trigonal Sn3Hf2S4Se6 (#156) by rVV10 → elastic constant C13 14.74 GPa, elastic constant C33 36.12 GPa, elastic constant C44 8.71 GPa, VRH Poisson's ratio 0.264
MgZn6O7 (R3m) by DFT-PBEsol → elastic constant C13 96.30 GPa, elastic constant C33 227.6 GPa, elastic constant C44 34.71 GPa, VRH Poisson's ratio 0.369, aggregate compressional wave velocity VP 6.054 km/s, polycrystalline transverse sound velocity 2.761 km/s
trigonal ZnSrAsH (#156) by DFT-PBEsol → elastic constant C13 27.50 GPa, elastic constant C33 68.74 GPa, elastic constant C44 43.27 GPa, VRH Poisson's ratio 0.212, aggregate compressional wave velocity VP 4.551 km/s, polycrystalline transverse sound velocity 2.752 km/s
rhombohedral Ag2LaMg (#166) by DFT-HSE06 → elastic constant C13 40.99 GPa, elastic constant C33 57.43 GPa, elastic constant C44 23.64 GPa, VRH Poisson's ratio 0.325, aggregate compressional wave velocity VP 3.516 km/s, polycrystalline transverse sound velocity 1.789 km/s
NaIrSe2 (R3m) by DFT-PBEsol → elastic constant C13 37.83 GPa, elastic constant C33 70.25 GPa, elastic constant C44 9.81 GPa, VRH Poisson's ratio 0.341, aggregate compressional wave velocity VP 3.503 km/s, polycrystalline transverse sound velocity 1.723 km/s
tetragonal Al2CuSc (#123) by HISS → elastic constant C13 61.84 GPa, elastic constant C33 150.6 GPa, elastic constant C44 88.48 GPa, VRH Poisson's ratio 0.209, aggregate compressional wave velocity VP 6.667 km/s, polycrystalline transverse sound velocity 4.042 km/s
TiSiC2 (P-4m2) by DFT-PBEsol → elastic constant C13 138.9 GPa, elastic constant C33 301.4 GPa, elastic constant C44 47.08 GPa, VRH Poisson's ratio 0.364, aggregate compressional wave velocity VP 8.629 km/s, polycrystalline transverse sound velocity 3.993 km/s
rhombohedral AlHf2N (#166) by DFT-HSE06 → elastic constant C13 103.6 GPa, elastic constant C33 261.8 GPa, elastic constant C44 96.45 GPa, VRH Poisson's ratio 0.244, aggregate compressional wave velocity VP 5.274 km/s, polycrystalline transverse sound velocity 3.070 km/s
hexagonal Cu3Co2Pt (#187) by DFT-PBEsol → elastic constant C13 111.7 GPa, elastic constant C33 324.9 GPa, elastic constant C44 52.11 GPa, highest spin magnetic moment among all atomic sites 1.702 μ_B, VRH Poisson's ratio 0.329, aggregate compressional wave velocity VP 5.146 km/s
tetragonal AgCoHf4 (#123) by DFT-PBEsol → elastic constant C13 104.1 GPa, elastic constant C33 178.3 GPa, elastic constant C44 69.35 GPa, highest spin magnetic moment among all atomic sites 0.481 μ_B, VRH Poisson's ratio 0.307, aggregate compressional wave velocity VP 4.027 km/s
tetragonal CuAgY (#107) by DFT-PBEsol → elastic constant C13 79.52 GPa, elastic constant C33 136.6 GPa, elastic constant C44 32.93 GPa, orientationally averaged unscreened plasma frequency 4.707 eV, Drude ħω_p (ab-plane component) 5.009 eV, Drude plasma energy ħω_p along the c axis 4.034 eV
tetragonal AlZn3 (#139) by DFT-PBEsol → elastic constant C13 49.45 GPa, elastic constant C33 157.3 GPa, elastic constant C44 4.24 GPa, orientationally averaged unscreened plasma frequency 11.77 eV, Drude ħω_p (ab-plane component) 11.93 eV, Drude plasma energy ħω_p along the c axis 11.45 eV